First-principles data

MACE-MPA-0+D3(BJ) (machine-learned potential) predicts that Ca2Ti2SnO8 (space group C2/m) (-3% strain applied along the [001] axis) has a strain energy per atom of 6.462 meV per atom and a uniaxial stress σ (positive in tension) of -5.206 GPa.
r²SCAN gives rhombohedral lanthanum aluminate ([1-100], [11-20] shear strain component = +3.6%) a strain energy per atom of 5.200 meV per atom and a shear stress σs of 4.623 GPa.
PET-OMAD-S+D3(BJ) (machine-learned potential) predicts that La2CdPtO6 (space group R-3) (uniaxially strained by +2.4% along [1-100], zero transverse strain) has a strain energy per atom of 4.566 meV per atom and a uniaxial stress σ (positive in tension) of 4.612 GPa.
SevenNet-l3i5 (machine-learned potential) predicts that Fe7Pd9 (space group I4/mmm) (+1% biaxial strain parallel to (110)) (remark: not the ground state; doubtful: it relaxed to a cell whose proportions differ from the given one's by over 8%) has a strain energy per atom of 2.773 meV per atom and a mean in-plane stress (negative in compression) of 3.174 GPa.
r²SCAN predicts that In2B2PAs3 (space group Cm) (+0.75% biaxial strain parallel to (010)) has a strain energy per atom of 1.262 meV per atom and a mean in-plane stress (negative in compression) of 1.425 GPa.
PET-OMat-S (machine-learned potential) gives Y2MnS4 (space group Fd-3m) (+2% strain applied along the [001] axis) a strain energy per atom of 1.577 meV per atom and a uniaxial stress σ (positive in tension) of 1.093 GPa.
SevenNet-0 (machine-learned potential) predicts that Ca4Sb2S (space group I-42d) (+1% biaxial strain parallel to (001)) has a strain energy per atom of 1.367 meV per atom and a mean in-plane stress (negative in compression) of 0.745 GPa.
r²SCAN+D4+SOC gives laitakarite (Bi4Se3) (+2.4% strain applied along the [0001] axis) a strain energy per atom of 1.456 meV per atom and a uniaxial stress σ (positive in tension) of 0.613 GPa.
GGA-PBEsol gives Al4ZrTi2O12 (space group R-3) (-1.5% uniaxial strain along [11-20]) a strain energy per atom of 2.058 meV per atom and a uniaxial stress σ (positive in tension) of -4.414 GPa.
MACE-MPA-0 (machine-learned potential) predicts that 27H-silicon carbide (-0.5% biaxial strain parallel to (0001)) has a strain energy per atom of 0.949 meV per atom and a mean in-plane stress (negative in compression) of -2.898 GPa.
GGA-PBEsol predicts that VW4Ge3 (space group I4/mcm) (+0.75% biaxial strain parallel to (001)) has a strain energy per atom of 2.380 meV per atom and a mean in-plane stress (negative in compression) of 3.487 GPa.
EAM (force field) predicts that Ta8W (space group I4/mmm) (+1.8% shear strain between [100] and [001]) has a strain energy per atom of 1.612 meV per atom and a shear stress σs of 1.621 GPa.